DFT results

| Compound | Symmetry | Case | Functional | Remark | ¹⁷⁷Hf Fermi contact hyperfine interaction [MHz] | Axial part (A∥ − A_iso)/2 of the ¹⁷⁷Hf hyperfine tensor [MHz] |
|---|---|---|---|---|---|---|
| o-hafnium(IV) oxide | Pca21 | Ta(Hf)-Zr(Hf) pair, charge -1, spin 1, about C1 symmetry, nucleus: Hf with 7 O at 2.05 to 2.23 Å, 3.42 Å from the atom with the most spin | r2SCAN on HSE06 geometries | hardly checked against measurements for such a metal; the electron may be partly the host's own; the isotropic part lacks core polarization | 8.32 | 0.25 |
| ordered Hf0.5Zr0.5O2 | Pc | C(O)-Mg(Hf) pair, polar orthorhombic phase, Hf and Zr in alternate (001) planes, charge +1, spin 1/2, on the O site with 2 Hf and 1 Zr at a mean 2.11 Å, about C1 symmetry, nucleus: Hf with 6 O at 2.10 to 2.27 Å and 1 C at 2.26 Å, 2.26 Å from the atom with the most spin | PBEsol on HSE06 geometries | this charge is never the stable one; the isotropic part lacks core polarization | -5.26 | 4.23 |